Calculated properties

DFT-r2SCAN gives Cr2 Si1 (space group P3̄m1, #164) (remark: doubtful) a magnetization M of 0.67 μ_B/atom.

PET-OMat-S (machine-learned potential) predicts that C1 Ru3 Zr1 (space group Pm3̄m, #221) has a bulk elastic modulus of 249 GPa.

DFT-r2SCAN gives ordered AlP₀.₅As₀.₅ (space group P3m1, #156) (+1.5% uniaxial strain along [11-20]) a min. optical phonon freq. at Γ (imag. as negative) of 52.32 cm^-1, a mean clamped-ion dielectric constant of 7.807 and a polarization-averaged long-wavelength refractive index of 2.794.

DFT (LDA) gives Ta2O5 (space group Cmmm) (remark: doubtful: it includes the strain energy of another functional's geometry) a relative energy vs. the Pmmn polymorph of 0.12 meV per atom.

PET-MAD-S 1.6 (machine-learned potential) gives CdZn2SeTe2 (space group P3m1) a volume of 28.6 Å³ per atom.

DFT-PBE predicts that ordered Mg₀.₅Cd₀.₅Se₀.₂₅Te₀.₇₅ (space group Amm2, #38) (+2% uniaxial strain along [001]) has a unit-cell edge length a of 4.532 angstrom, a b lattice parameter of 9.073 angstrom, a unit-cell parameter c of 13.11 angstrom, a mass density of 4.530 g cm⁻³, a mean nearest-neighbor separation of 2.742 angstrom and a shortest Cd nearest-neighbour distance of 2.733 angstrom.

PET-OMat-S (machine-learned potential) gives N5 Sc3 Y2 (space group R3̄m, #166) (-4.5% biaxial strain in the (0001) plane) a volume of 11.9 Å³ per atom.

DFT-PBEsol predicts that wurtzite gallium(III) nitride (space group P6₃mc, #186) (+1% biaxial strain in the (0001) plane) has a computed E_gap of 1.81 eV. Measurements on unstrained GaN (wurtzite, P63mc) find a band gap of 3.44 eV (300 K).

SevenNet-0+D3(BJ) (machine-learned potential) predicts that Ba1 Mg1 O8 P2 Rb2 (space group P3̄m1, #164) has a ΔE_f of -2.64 eV/atom.

LDA (VWN) predicts that ZnSiN₂ (zinc silicon nitride) (space group P6̄m2, #187) has a density of states within about 0.2 eV of the Fermi energy of 0.271 states/eV per atom and an average band velocity magnitude at E_F of 5.167 10⁵ m/s.

rSCAN predicts that Ru1 Si2 (space group Fm3̄m, #225) has a density of states within about 0.2 eV of the Fermi energy of 0.695 states/eV per atom and an average band velocity magnitude at E_F of 6.088 10⁵ m/s.

AM05 predicts that Li₃SbS₄ (lithium tetrathioantimonate) (space group I4̄3m, #217) (remark: doubtful: it includes the strain energy of another functional's geometry) has a ΔE_f of -0.67 eV/atom.

GFN1-xTB (tight binding) gives Al1 B7 N8 (space group Imm2, #44) (at 8 GPa) an average electron effective mass of 1.14 m0.

DFT-PBE predicts that LaYTi2O6 (space group Pm) has a ΔE_f of -3.04 eV/atom.

DFT-PBEsol predicts that C1 Ge2 Si3 (space group P3m1, #156) (+0.75% biaxial strain in the (0001) plane) has a strain energy per atom of 0.938 meV per atom and an average in-plane stress (tensile positive) of 1.296 GPa.

PET-MAD-S 1.6 (machine-learned potential) gives Ge1 Si5 (space group I4̄m2, #119) (remark: without LO-TO splitting) a highest-frequency Γ mode without LO–TO splitting of 498 cm^-1.

DFT-PBEsol predicts that TaNbS5 (space group Pmm2) has a mass density of 3.847 g cm⁻³, a mean nearest-neighbor separation of 2.254 angstrom, a unit-cell edge length a of 4.566 angstrom, a b lattice parameter of 14.53 angstrom, a unit-cell parameter c of 5.650 angstrom and an average distance from the S site to its first coordination shell of 2.476 angstrom.

DFT-PBEsol predicts that Ti2VC3 (space group I4/mmm) has a bulk elastic modulus of 285 GPa.

mBJ gives ordered In₀.₂Al₀.₈P₀.₅Sb₀.₅ (space group Cm, #8) (+4.5% uniaxial strain along [010], other dimensions held) a hole effective mass m_h* harmonically averaged over directions of 0.397 m0.

DFT-r2SCAN predicts that rhodochrosite (manganese(II) carbonate) (space group R3̄c, #167) has a unit-cell edge length a of 4.775 angstrom, a unit-cell parameter c of 15.51 angstrom, a mass density of 3.739 g cm⁻³, a mean nearest-neighbor separation of 1.470 angstrom, a shortest C nearest-neighbour distance of 1.292 angstrom and a distance from carbon to the furthest atom in its first coordination sphere of 1.292 angstrom. In experiments on MnCO3 (R-3c), a = 4.777, c = 15.66 Å (rhodochrosite, synthetic) and the density is 3.7 g/cm³ (rhombohedral, single crystal).

DFT-PBE predicts that ordered Al₀.₅Ga₀.₅N (space group P3m1, #156) has an average electron effective mass of 0.23 m0.

rigid-ion Morse (force field) predicts that Al2 Ge1 O7 Si1 (space group Cm, #8) (remark: without LO-TO splitting) has a highest-frequency Γ mode without LO–TO splitting of 1054 cm^-1.

DFT-PBE predicts that Bi2 Cd1 Si1 (space group P4̄m2, #115) has a volume of 29.0 Å³ per atom.

DFT (LDA) gives ordered VS₁.₅Te₀.₅ (space group Imm2, #44) (remark: doubtful: it includes the strain energy of another functional's geometry) a ΔE_f of -1.01 eV/atom.